First-principles data

Within r2SCAN meta-GGA, NaIn<sub>3</sub>O<sub>2</sub>F<sub>6</sub> (space group P-3m1) is found to have a formation energy of -2.54 eV/atom.

LaBiNb2O8 (space group C2) was studied in G₀W₀@r²SCAN (with r²SCAN's spin-orbit coupling added), where its theoretical least direct gap by G0W0 with spin-orbit coupling equals 4.31 eV and its theoretical excess of the least direct gap over the band gap by G0W0 with spin-orbit coupling equals 0.12 eV.

Within r²SCAN+rVV10, LiCd<sub>2</sub>AsI<sub>2</sub> (space group I-4m2) is found to have a volume of 32.7 Å³/atom.

Within r²SCAN, for the best-conducting or the mean polarisation, YPtGa (space group Pnma) is found to have an energy of the lowest plasmon for the best-conducting or the mean polarisation of 14.25 eV.

Ba(SeH)<sub>2</sub> (space group P2<sub>1</sub>2<sub>1</sub>2<sub>1</sub>) was studied in HSE06 hybrid DFT, where its theoretical least direct gap equals 4.15 eV.

Within r2SCAN meta-GGA, MgNiAl<sub>2</sub> (space group Fm-3m) is found to have a magnetic moment of 0.00 μB/atom.

LuPdZn (space group P-62m) (wavelength: 633, thickness: 10) was studied in DFT (PBE), where its least plasma energy over polarisations equals 3.29 eV, its reflectance at 633 nm equals 62 %, its plasmonic quality −ε1/ε2 at 633 nm equals 0.70, its lightness L* equals 79, its redness a* equals 2 and its yellowness b* equals 6.

BaNF (space group C2/m) was studied in anisotropic Eliashberg theory in PBEsol, where its superconducting temperature by anisotropic Eliashberg theory equals 0.0 K.